Calculations on the dissociation of adsorbed SiN into adsorbed N and Si on Ir(211) with RPBE//rev-vdW-DF2 yield a forward barrier E_a,fwd, referenced to the adsorbed reactant of 0.70 eV. With optB88-vdW//rev-vdW-DF2, we obtain for the dissociation of adsorbed BH into adsorbed B and H on Ru(10-11) (remark: the same calculation in rev-vdW-DF2 missed its lab check) a forward barrier E_a,fwd, referenced to the adsorbed reactant of 0.19 eV. Calculations on cyclopentadiene dehydrogenation (CpH* → (Cp)* + H*) on Mo(110) with optB88-vdW//rev-vdW-DF2 (remark: the same calculation in rev-vdW-DF2 missed its lab check) yield a forward barrier E_a,fwd, referenced to the adsorbed reactant of 0.32 eV and an apparent activation energy relative to the gas-phase reactant of -2.04 eV. With optB88-vdW//rev-vdW-DF2, we obtain for the reaction CH3NH2* → CH2NH2* + H* on Ru/Si-terminated CsCl-type RuSi(110) (remark: the same calculation in rev-vdW-DF2 missed its lab check) a forward barrier E_a,fwd, referenced to the adsorbed reactant of 1.33 eV and an apparent activation energy relative to the gas-phase reactant of 0.18 eV. With rev-vdW-DF2, we obtain for the reaction Ni(CH3CH(CH2)CH3)(tmeda)Cl* → Ni(CH3C(CH2)CH3)(tmeda)Cl* + H* on Al/Ni-terminated NiAl(110) (tmeda: tetramethylethylenediamine) (remark: this method missed its lab check) a forward barrier E_a,fwd, referenced to the adsorbed reactant of 1.29 eV. Calculations on Rh(111): cyclo[C(CH)CHCHCHCH]* → cyclo[C(C)CHCHCHCH]* + H* with optB88-vdW//rev-vdW-DF2 (remark: the same calculation in rev-vdW-DF2 missed its lab check) yield a forward barrier E_a,fwd, referenced to the adsorbed reactant of 0.65 eV. Calculations on decomposition of adsorbed Al(C2H5)2 to adsorbed Al(C2H5) and adsorbed C2H5 on Al/Rh-terminated RhAl(110) with rev-vdW-DF2 (remark: this method missed its lab check) yield a forward barrier E_a,fwd, referenced to the adsorbed reactant of 0.20 eV. With r2SCAN+rVV10//rev-vdW-DF2, we obtain for the reaction Al(CH3)* → Al* + CH3* on Al/Sc-terminated Al3Sc(111) precovered with 13.8 Al per nm² (1.16 nm² cell) (remark: the same calculation in rev-vdW-DF2 missed its lab check on clean surfaces' barriers) a forward barrier E_a,fwd, referenced to the adsorbed reactant of 0.98 eV, a reverse activation energy relative to the separately adsorbed products of 0.54 eV and a ΔΔE_TS (covered − clean, each vs. gas phase) of 0.00 eV. Calculations on H atom transfer from adsorbed CH3CHCH to the Si-terminated C54-TiSi2(111) surface, leaving CH2CHCH* with optB88-vdW//rev-vdW-DF2 (remark: the same calculation in rev-vdW-DF2 missed its lab check) yield a forward barrier E_a,fwd, referenced to the adsorbed reactant of 1.31 eV. With RPBE//rev-vdW-DF2, we obtain for hydrogen transfer from adsorbed SiH4 to the Si-terminated TiSi(210) surface (b < c < a setting) to form adsorbed SiH3 a forward barrier E_a,fwd, referenced to the adsorbed reactant of 0.30 eV and an apparent activation energy relative to the gas-phase reactant of -0.18 eV. With rev-vdW-DF2, we obtain for the reaction Ni(iPr-amd)* → Ni(CH3CH(CH3)NC(CH3)NC(CH3)CH3)* + H* on Ni-terminated δ-Ni2Si(100) (axes b < a < c) (iPr-amd: N,N'-diisopropylacetamidinate) (remark: this method missed its lab check) a forward barrier E_a,fwd, referenced to the adsorbed reactant of 0.62 eV. With rev-vdW-DF2, we obtain for AlH(CH3)I* → Al(CH3)I* + H* on the Al-terminated Al3Ta(110) surface (remark: this method missed its lab check; the top lies below the separated reactants or products) a forward barrier E_a,fwd, referenced to the adsorbed reactant of 0.44 eV and an apparent activation energy relative to the gas-phase reactant of -1.70 eV. Calculations on the reaction Mo(cyclo[CCHCHCHCH])* → Mo* + cyclo[CCHCHCHCH]* on Si-terminated tetragonal MoSi2(112) with optB88-vdW//rev-vdW-DF2 (remark: the same calculation in rev-vdW-DF2 missed its lab check) yield a forward barrier E_a,fwd, referenced to the adsorbed reactant of 2.93 eV.